Calculated properties

Compound & Symmetry & Case & Theory & Remark & Computed energy band gap [eV] \\
\hline
Ni4Cu3 & I4/mmm & on the lattice of Zn4Cu3 & HSE06 & doubtful: it relaxed to a cell whose proportions differ from the given one's by over 8% & 0.00 \\